RPBE on rescaled r²SCAN geometries predicts that a pair of substitutional manganese (replacing copper) and interstitial nitrogen atoms in cubic copper in #225 (108-site supercell, pair separation 3.09 Å, 3 common host neighbors, N coordinated by 6 Cu) (remark: not checked against measurements) has a binding energy (positive if they attract) of -0.002 eV. DD-PBE0 on HSE06 geometries predicts that Ag at a substitutional site in diamond cubic silicon in #227 (charge -1, spin 1, about C3v symmetry, nucleus: Si with 4 Si at 2.32 to 2.36 Å, 3.82 Å from the atom with the most spin, mean of 3 alike) (remark: the ground state is unsure; the isotropic part lacks core polarization) has an isotropic ²⁹Si hyperfine coupling a of -5.43 MHz and an axial ²⁹Si hyperfine coupling b (A∥ = a + 2b) of -1.19 MHz. DD-RSH-CAM predicts that a Sn-on-Cd substitution in cubic cadmium sulfide in #216 (remark: a charge may not be stable) has a zero phonon line (hole capture at charge +1) of 1.92 eV, a relaxation energy (hole capture at charge +1) of 0.69 eV, a mean phonon energy (hole capture at charge +1) of 34 meV, a lower bound on the Huang Rhys factor (hole capture at charge +1) of 20.6, a classical barrier to nonradiative capture (hole capture at charge +1) of 0.55 eV and an emission peak if radiative (hole capture at charge +1) of 1.23 eV. ωB97X-D3(BJ) gives gaseous IrS3⁻ (triplet, anion of: iridium trisulfide) a Ir-S distance (center to ligand) of 2.097 Å and a S-Ir-S angle of 120 degrees. HISS + transition-state theory with a kT/h prefactor gives nitrogen vacancy near the Al₂O₃/Al₀.₂₅Ga₀.₇₅N(0001) interface (1.5 Å into the Al0.25Ga0.75N from interface 1, the Ga face, (0001), of Al0.25Ga0.75N against Al2O3, total charge +1, reaction: the N vacancy + H2 → 2 H on its cations) (remark: one path at one site in one model; the H2 is bound to the site; not checked against measurements) a log10 of the zero-point-corrected reverse rate per second (at 125 °C) of -11.9 and a log10 of the zero-point-corrected reverse rate per second (at 400 °C) of -1.6. HSE06 predicts that S replacing one Se atom in isolated 1L pentagonal PdSe₂ (remark: the carrier is lower when delocalised; such values missed their lab check) has a transition level above valence band (0/-1) of 2.76 eV, a transition level below conduction band (0/-1) of -0.55 eV and a transition level relative to the vacuum level (0/-1) of -3.21 eV. rev-vdW-DF2//r²SCAN+rVV10 predicts that HBr adsorption on chlorinated monoclinic HfO₂(1̄11) bearing 2.3 μ1-Cl and 6.9 μ2-Cl per nm² (non-dissociative adsorption, θ = 0.76 nm⁻²) (remark: not checked against measurements) has an adsorption energy (negative if bound) of -0.26 eV. PBEsol on r²SCAN+rVV10 geometries gives perovskite CaTiO3 with 2 Hf for Ti in 8 formula units (one quasi-random cell, stress-free, space group P21, pseudocubic axes a ≤ b ≤ c) (remark: not checked against measurements) a mean Born effective charge of Ti along a of 6.54 e, a mean Born effective charge of Ti along b of 6.39 e, a mean Born effective charge of Ti along c of 6.42 e, a mean Born effective charge of O along a of -2.98 e, a mean Born effective charge of O along b of -2.95 e and a mean Born effective charge of O along c of -2.88 e. rev-vdW-DF2//r²SCAN+rVV10 gives an inhibitor layer of CF3COOH (bound by CF3COOH + OH* → C2O2F3* + H2O) on methylated amorphous SiO2 (a model of SiOCH), with 2.8 Si-CH3 and 1.4 OH per nm² (1.45 nm² cell) (remark: r2SCAN+rVV10 missed its lab check on layers' densities and losses; another form might fill its gaps; one patch of a glass that a learned potential made; the slab may have a lower form; this layer may not form) a saturation coverage (until sites run out or further molecules gain over 0.5 eV less than the first) of 0.7 molecules per nm². scalar-relativistic r²SCAN predicts that an isolated neutral Li–Tl atom pair (lowest-energy state found, classical scattering from the repulsive branch, as a function of c.m. collision energy) (remark: not checked against measurements) has a momentum-transfer cross section (at 100 eV) of 2.40 Å², a momentum-transfer cross section (at 300 eV) of 1.27 Å², a momentum-transfer cross section (at 1000 eV) of 0.563 Å² and a momentum-transfer cross section (at 3000 eV) of 0.237 Å². PBEsol + Boltzmann transport gives fcc Rh(100) under a thin melt-quenched SiO2 layer deposited with about 4 extra O atoms per nm² (43 atoms/nm² layer, averaged over 2 samples, 116 Å² surface cell) (remark: the same calculation in r2SCAN missed its lab check; a learned potential made the layer) a diffuseness 1 - p of electron scattering (share of drift momentum lost, 0 if specular) of 0.924 and an added resistivity times thickness per surface of a thick film of 6.19 μΩ cm nm. DD-RSH-CAM gives Ti on Mg's site in MgZn7Se8 in F-43m (an ordered alloy) (remark: less sure for a partly filled d or f shell; this method missed its lab check) a transition level above valence band (+2/+1) of 0.37 eV, a transition level below conduction band (+2/+1) of 2.83 eV, a transition level above valence band (+1/0) of 1.71 eV and a transition level below conduction band (+1/0) of 1.50 eV.